Calculated properties

ordered Hf0.5Zr0.5O2 [Pmmn, orthorhombic]
functional: PBE
calculated band gap Eg: 4.3 eV

Si2GeN4 [P21/m, monoclinic], O-on-N substitution (O_{N}) (site 2 of 4), site fraction 1/16
functional: PBEsol
net spin magnetic moment per cell: 0.977 μ_B
highest spin magnetic moment among all atomic sites: 0.306 μ_B

GdPd3 (111) surface [Pm-3m, cubic], film 7.1 angstroms in thickness
functional: PBEsol
D(E) averaged from about 0.2 eV below to about 0.2 eV above EF: 0.443 states/eV per atom
highest spin magnetic moment among all atomic sites: 6.787 μ_B

ordered InP0.5As0.5 [P3m1, trigonal], Si-on-As substitution (Si_{As}) (site 3 of 3), dopant: Si, 16.7%
functional: r2SCAN
calculated E_LUMO − E_HOMO: 0.000 eV